First-principles data

Task: estimate the HSE06 (CP2K, on relaxed structures, arrangements: 3, force limit: 0.02) result for the Si⁰–Si²⁺–O pathway for silicon migration in model A of the thick Si(001)–SiO2 interface (case 18: r_Si–Si = 2.41 Å, θ_Si–O–Si = 135°) strained by -3.0%.
Answer: energy change in the hop 0.250 eV